Calculations on fluorite-type LaH2 ([001] axis strained uniaxially by +1.5%) with GGA-PBEsol yield a density of 5.323 g/cm³, a mean distance to the nearest neighbour of 2.426 Å, a shortest distance from H to its first shell of neighbours of 2.426 Å, a longest distance from H to its first shell of neighbours of 2.426 Å and a mean transverse strain of -0.543 %. Measurements on unstrained LaH2 (fcc, Fm-3m) find a density of 5.14 g/cm³.

With GGA-PBEsol, we obtain for TaMnPb2Si2 (C2/m) a density of 10.27 g/cm³, a mean distance to the nearest neighbour of 2.697 Å, a lattice constant a of 8.910 Å, a lattice constant b of 3.555 Å, a lattice constant c of 7.569 Å and a β of the conventional cell of 107.6 °.

Calculations on Mo3WS8 (P-6m2) with PBE+D3(BJ) yield a density of 5.824 g/cm³, a mean distance to the nearest neighbour of 2.401 Å, a lattice constant a of 3.149 Å, a lattice constant c of 24.17 Å and a mean distance from the W site to its 6 nearest neighbours of 2.407 Å.

Calculations on Re2CoSi (F-43m) with GGA-PBE yield a density of 14.23 g/cm³, a mean distance to the nearest neighbour of 2.592 Å, a lattice constant a of 5.985 Å and a mean distance from the Re site to its 8 nearest neighbours of 2.592 Å.

With PBE+D3(BJ), we obtain for SnPtSe4 (tin platinum selenide) (P-3m1) a density of 7.730 g/cm³, a mean distance to the nearest neighbour of 2.630 Å, a lattice constant a of 3.811 Å, a lattice constant c of 10.75 Å and a mean distance from the Sn site to its 6 nearest neighbours of 2.726 Å.

Calculations on intermetallic MoAl (R-3m) with GGA-PBE yield a density of 6.515 g/cm³, a mean distance to the nearest neighbour of 2.786 Å, a lattice constant a of 2.832 Å, a lattice constant c of 13.53 Å and a mean distance from the Mo site to its 12 nearest neighbours of 2.809 Å.

Calculations on Co3Sn2S2 (R-3m) (spins alternating (0001) planes) with GGA-PBE yield a density of 7.202 g/cm³ and a mean distance to the nearest neighbour of 2.310 Å. In the lab, Co3Sn2S2 (rhombohedral, R-3m) shows a density of 7.29 g/cm³ (123 K, calculated from X-ray cell).

With GGA-PBEsol, we obtain for ordered Ta0.5Nb0.5C (Imm2) a density of 10.92 g/cm³ and a mean distance to the nearest neighbour of 2.255 Å.

Calculations on Ga3P2Sb (I-4m2) with GGA-PBEsol yield a density of 4.793 g/cm³, a mean distance to the nearest neighbour of 2.423 Å, a lattice constant a of 4.005 Å, a lattice constant c of 16.97 Å and a mean distance from the P site to its 4 nearest neighbours of 2.392 Å.

With DFT-LDA, we obtain for ZrSiC2 (P63mc) a density of 4.608 g/cm³, a mean distance to the nearest neighbour of 1.937 Å, a lattice constant a of 3.331 Å, a lattice constant c of 10.75 Å and a mean distance from the Zr site to its 4 nearest neighbours of 2.121 Å.

With GGA-PBEsol, we obtain for Ba2Nb2O7 (barium niobium oxide) (Cmc21) a density of 5.949 g/cm³, a mean distance to the nearest neighbour of 2.042 Å, a lattice constant a of 4.025 Å, a lattice constant b of 27.06 Å, a lattice constant c of 5.868 Å and a mean distance from the Ba site to its first shell of neighbours of 2.792 Å.

Calculations on 1T-PtS2 with rev-vdW-DF2 yield a density of 7.913 g/cm³, a mean distance to the nearest neighbour of 2.404 Å, a lattice constant a of 3.587 Å, a lattice constant c of 4.882 Å and a mean distance from the S site to its 3 nearest neighbours of 2.404 Å. Measurements on PtS2 (P-3m1) find a density of 7.66 g/cm³ (298 K) and a = 3.54, c = 5.02 Å (CdI2 type (C6)).

With GGA-PBE, we obtain for SrZrO3 (strontium zirconium oxide) (R3m) a density of 5.154 g/cm³, a mean distance to the nearest neighbour of 2.185 Å, a lattice constant a of 5.895 Å, a lattice constant c of 7.286 Å and a shortest distance from Zr to another atom of 2.056 Å. Measurements on SrZrO3 (Pnma) find a density of 5.45 g/cm³.

Calculations on rock-salt SnTe (Fm-3m) ((001) in-plane biaxial strain of -1.5%) with GGA-PBEsol yield a density of 6.787 g/cm³, a mean distance to the nearest neighbour of 3.096 Å, a shortest distance from Te to its first shell of neighbours of 3.096 Å, a longest distance from Te to its first shell of neighbours of 3.143 Å and a strain normal to the (001) plane of 0.010 %. In experiments on unstrained SnTe (Fm-3m), the density is 6.45 g/cm³ (298 K).

Calculations on MgY2C2 (magnesium yttrium carbide) (P-6m2) with r²SCAN yield a density of 4.091 g/cm³, a mean distance to the nearest neighbour of 2.330 Å, a lattice constant a of 3.772 Å, a lattice constant c of 7.449 Å and a mean distance from the Y site to its 5 nearest neighbours of 2.558 Å.

With r²SCAN, we obtain for CaSrZr2O6 (calcium strontium zirconium oxide) (P4/mmm) a density of 4.788 g/cm³, a mean distance to the nearest neighbour of 2.230 Å, a lattice constant a of 4.130 Å, a lattice constant c of 8.258 Å and a mean distance from the Ca site to its 12 nearest neighbours of 2.904 Å.

Calculations on Hf2ZrSnS8 (hafnium zirconium tin sulfide) (R3m) with GGA-PBE yield a density of 5.321 g/cm³, a mean distance to the nearest neighbour of 2.620 Å, a lattice constant a of 4.540 Å, a lattice constant c of 43.19 Å and a mean distance from the S site to its first shell of neighbours of 2.950 Å.

With GGA-PBE, we obtain for TiCo6Sn3Si3 (titanium cobalt tin silicide) (P3m1) a density of 7.723 g/cm³, a mean distance to the nearest neighbour of 2.466 Å, a lattice constant a of 5.124 Å, a lattice constant c of 7.962 Å and a mean distance from the Sn site to its first shell of neighbours of 2.590 Å.

With GGA-PBEsol, we obtain for Ta3Se8 (R-3) a density of 7.598 g/cm³, a mean distance to the nearest neighbour of 2.518 Å, a lattice constant a of 9.127 Å, a lattice constant c of 10.67 Å and a mean distance from the Ta site to its 6 nearest neighbours of 2.564 Å.

Calculations on TaP (P-6m2) with GGA-PBE yield a density of 11.02 g/cm³, a mean distance to the nearest neighbour of 2.543 Å, a lattice constant a of 3.324 Å, a lattice constant c of 3.337 Å and a mean distance from the Ta site to its 6 nearest neighbours of 2.543 Å. Experiment gives TaP (tetragonal, I41md) a density of 11.15 g/cm³.

Calculations on α-NaBH4 (F-43m) with GGA-PBEsol yield a density of 1.164 g/cm³, a mean distance to the nearest neighbour of 1.440 Å, a lattice constant a of 5.998 Å and a shortest distance from Na to another atom of 2.500 Å. As measured, it has a = 6.148 Å (cubic F-43m, above 190 K). As measured, NaBH4 (cubic, Fm-3m) has a density of 1.074 g/cm³ (293 K).

With GGA-PBE, we obtain for SrMgVO4 (I4mm) a density of 4.413 g/cm³, a mean distance to the nearest neighbour of 1.970 Å, a lattice constant a of 3.752 Å, a lattice constant c of 12.13 Å and a mean distance from the Mg site to its 9 nearest neighbours of 2.562 Å.

With r²SCAN, we obtain for PtCu2 (P-3m1) a density of 13.67 g/cm³, a mean distance to the nearest neighbour of 2.552 Å, a lattice constant a of 2.676 Å, a lattice constant c of 6.310 Å and a mean distance from the Pt site to its 12 nearest neighbours of 2.673 Å.

With GGA-PBEsol, we obtain for body-centered cubic Nb a density of 8.808 g/cm³, a mean distance to the nearest neighbour of 2.834 Å, a lattice constant a of 3.272 Å and a mean distance from the Nb site to its 8 nearest neighbours of 2.834 Å. When it is measured, the density is 8.57 g/cm³ (cubic, 298 K) and a = 3.29 Å (bcc, 298 K).